Calculated properties

With r²SCAN, we obtain for CuInSSe (I212121) (-2.25% uniaxial strain along [001]) a strain energy E$_s$ of 1.508 meV atom⁻¹ and a uniaxial tensile stress (negative in compression) of -0.920 GPa.
With mBEEF, we obtain for 3R-silver indium oxide (-3% strain along the [11-20] axis, no transverse cell relaxation) a strain energy E$_s$ of 8.492 meV atom⁻¹ and a uniaxial tensile stress (negative in compression) of -5.486 GPa.
Calculations on ScGaAl2N4 (Cmmm) (+1.2% uniaxial strain along [100]) with PET-OMat-S (machine-learned potential) yield a strain energy E$_s$ of 1.418 meV atom⁻¹ and a uniaxial tensile stress (negative in compression) of 3.917 GPa.
With PET-OMat-S (machine-learned potential), we obtain for isoferroplatinum (FePt$_3$) ((001) plane strained biaxially by -0.8%) (remark: not the ground state) a strain energy E$_s$ of 1.428 meV atom⁻¹ and a mean in-plane stress σ$_∥$ (positive = tensile) of -1.980 GPa.
With MACE-MPA-0 (machine-learned potential), we obtain for Rb3CuI2 (Immm) (+0.5% biaxial strain in the (001) plane) a strain energy E$_s$ of 0.117 meV atom⁻¹ and a mean in-plane stress σ$_∥$ (positive = tensile) of 0.074 GPa.
Calculations on magnesium orthogermanate (Mg$_2$GeO$_4$) (Fd-3m) (+3.6% strain along the [001] axis, no transverse cell relaxation) with PET-OMAD-S (machine-learned potential) yield a strain energy E$_s$ of 10.55 meV atom⁻¹ and a uniaxial tensile stress (negative in compression) of 8.785 GPa.
Calculations on IrLiTe$_2$ (P-3m1) (shear strain of +4.5% between the [11-20] and [1-100] directions) with r²SCAN yield a strain energy E$_s$ of 7.444 meV atom⁻¹ and a shear component of the stress tensor of 2.402 GPa.
Calculations on BeSe$_2$Zn (P-4m2) (uniaxial strain ε = +1% along [001]) with CHGNet 0.3.0 (machine-learned potential) yield a strain energy E$_s$ of 0.309 meV atom⁻¹ and a uniaxial tensile stress (negative in compression) of 0.460 GPa.
With SevenNet-l3i5+D3(BJ) (machine-learned potential), we obtain for FI$_2$KSn (P2$_1$/m) ((001) plane strained biaxially by -1.5%) (remark: doubtful: it relaxed to a cell whose proportions differ from the given one's by over 8%) a strain energy E$_s$ of 0.881 meV atom⁻¹ and a mean in-plane stress σ$_∥$ (positive = tensile) of -0.297 GPa.
With r²SCAN, we obtain for FrCs4HBr4 (I4/m) (+1.5% uniaxial strain along [100]) a strain energy E$_s$ of 0.506 meV atom⁻¹ and a uniaxial tensile stress (negative in compression) of 0.234 GPa.
With MACE-MPA-0 (machine-learned potential), we obtain for Cu$_2$Sc$_3$Zn (P4/mmm) (uniaxial strain ε = +0.5% along [110]) a strain energy E$_s$ of 0.154 meV atom⁻¹ and a uniaxial tensile stress (negative in compression) of 0.556 GPa.
With GFN1-xTB (tight binding), we obtain for laitakarite (Bi$_4$Se$_3$) ((0001) plane strained biaxially by +2%) a strain energy E$_s$ of 4.681 meV atom⁻¹ and a mean in-plane stress σ$_∥$ (positive = tensile) of 1.366 GPa.
With HISS, we obtain for C$_3$Ge$_2$Si$_5$ (I-4m2) ((001) plane strained biaxially by -1.6%) (remark: doubtful) a strain energy E$_s$ of 6.299 meV atom⁻¹.
With Stillinger-Weber (force field), we obtain for S$_3$TeZn$_4$ (R3m) (-4.5% strain along the [0001] axis, no transverse cell relaxation) a strain energy E$_s$ of 22.01 meV atom⁻¹ and a uniaxial tensile stress (negative in compression) of -7.543 GPa.
With LDA, we obtain for zinc(II) oxide (ZnO) ((10-10) plane strained biaxially by +2.4%) a strain energy E$_s$ of 7.174 meV atom⁻¹ and a mean in-plane stress σ$_∥$ (positive = tensile) of 4.806 GPa.
With PET-OMAD-S+D3(BJ) (machine-learned potential), we obtain for BaAgSeF (P4/nmm) (+3% uniaxial strain along [100]) a strain energy E$_s$ of 4.038 meV atom⁻¹ and a uniaxial tensile stress (negative in compression) of 2.096 GPa.